Computed values

WSr2CO6 (P-1) was studied in DFT (PBEsol) (remark: doubtful), where its hole mass (harmonic mean over directions) equals 0.314 m_e, its shear modulus (Hill average) equals 45.55 GPa, its Young's modulus (Hill average) equals 122.9 GPa, its Poisson's ratio (Hill average) equals 0.349, its longitudinal speed of sound in a polycrystal equals 5.489 km/s and its transverse speed of sound in a polycrystal equals 2.643 km/s. Rh2PdSb (rhodium palladium antimonide) (I4/mmm) was studied in PET-MAD-S 1.6 (machine-learned potential), where its volume equals 15.4 Å³/atom. BeMg3Se4 (beryllium magnesium selenide) (I-42m) (on the lattice of BeMg3S4) was studied in GW (G0W0@r2SCAN), where its theoretical band gap equals 4.22 eV. CsZnI3 (Cmc21) (at 6 GPa) was studied in HSE06 hybrid DFT, where its theoretical band gap equals 3.66 eV. Within rev-vdW-DF2, ordered Ba5In0.5Ga0.5 (I4/mmm) is found to have a volume of 53.2 Å³/atom. Within HSE06 hybrid DFT, NiRu3Cu8 intermetallic (P-3m1) (remark: without LO-TO splitting) is found to have a highest zone-center phonon of 247 cm-1. Within AM05, CsCl-type lithium auride (Pm-3m) (1 + 1 superlattice) is found to have a density of states within about 0.4 eV of the Fermi level of 0.243 states/eV per atom. Y2Pt3Zn intermetallic (R-3m) was studied in r2SCAN+SOC, where its volume equals 18.3 Å³/atom. Within DFT (PBEsol), Ca2Sr6N4Se (R3m) (+0.8% biaxial strain in the (0001) plane) is found to have an energy relative to the unstrained cell of 0.774 meV/atom and a mean in-plane stress, positive in tension of 0.589 GPa. Within HSE06 hybrid DFT, Hf2TeSe4S2 (C2) (remark: doubtful: it includes the strain energy of another functional's geometry) is found to have a formation energy of -1.03 eV/atom. ZrTiSnS6 (P3m1) was studied in r2SCAN+D3(BJ) (remark: without LO-TO splitting), where its highest zone-center phonon equals 375 cm-1. BiSb5As3Se3 (Cm) was studied in DFT (PBEsol), where its density equals 7.078 g/cm³, its mean distance to the nearest neighbour equals 2.883 Å, its lattice constant a equals 6.775 Å, its lattice constant b equals 12.63 Å, its lattice constant c equals 7.501 Å and its β of the conventional cell equals 110.7 °. Within PET-OMat-S (machine-learned potential), Al3GaP2Sb2 (P-4m2) (+2% uniaxial strain along [001]) is found to have a volume of 25.3 Å³/atom. ZrAu5Sb (P4/mmm) was studied in PET-MAD-S 1.6 (machine-learned potential), where its formation energy equals -0.13 eV/atom. Within rVV10, ZrMo2S8 (P-3m1) is found to have a formation energy of -0.65 eV/atom. zinc oxide (ZnO) (F-43m) (+3% uniaxial strain along [001]) was studied in DFT (PBEsol), where its lowest optical phonon at the zone centre (negative if imaginary) equals 375.1 cm⁻¹, its mean lattice thermal conductivity at 300 K equals 50.35 W/(m K), its lattice thermal conductivity across the c axis at 300 K equals 49.29 W/(m K), its lattice thermal conductivity along the c axis at 300 K equals 52.49 W/(m K) and its mean lattice thermal conductivity at 300 K with a single isotope of each element equals 56.21 W/(m K). In the lab, unstrained ZnO (P63mc) shows a thermal conductivity of 60 W/(m K) (ceramic, 298 K, 0.5% porosity) and a thermal conductivity of 54 W/(m K) (single crystal, along c, 300 K). In the lab, unstrained ZnO (wurtzite, P63mc) shows a thermal conductivity of 60 W/(m K) (in the basal plane). Within r2SCAN meta-GGA, Pt6SnPb5 intermetallic (R32) is found to have a lowest optical phonon at the zone centre (negative if imaginary) of 54.12 cm⁻¹. Ca6Te2S3Se (C2) was studied in r2SCAN meta-GGA, where its hole mass (harmonic mean over directions) equals 0.473 m_e. Ag2PtF6 (silver platinum fluoride) (R-3) was studied in DFT (PBEsol), where its lowest optical phonon at the zone centre (negative if imaginary) equals 32.28 cm⁻¹, its mean electronic relative permittivity equals 3.362, its long-wavelength refractive index (mean over directions) equals 1.833 and its birefringence (extraordinary less ordinary index) equals -0.218. Within r2SCAN meta-GGA, Ta2VMoGa2 intermetallic (P-4m2) (on the lattice of Hf2VMoGa2) is found to have a mean distance to the nearest neighbour of 2.674 Å and a mean distance from the Ta site to its 5 nearest neighbours of 2.734 Å. Within SevenNet-0 (machine-learned potential), Ca2Ag2Al intermetallic (Immm) is found to have a volume of 24.5 Å³/atom. BaLa2Fe (R3m) was studied in HSE06 hybrid DFT (remark: without LO-TO splitting), where its highest zone-center phonon equals 121 cm-1. Within DFT (PBEsol), PtAg5 intermetallic (P-6m2) is found to have a density of states within about 0.2 eV of the Fermi level of 0.329 states/eV per atom, a shear modulus (Hill average) of 43.14 GPa, a Young's modulus (Hill average) of 117.5 GPa, a Drude plasma energy (mean over directions) of 7.599 eV, a Drude plasma energy (in the basal plane) of 8.296 eV and a Drude plasma energy (along c) of 5.965 eV. Nb4CSb2P (P-3m1) was studied in r2SCAN meta-GGA, where its formation energy equals -0.51 eV/atom.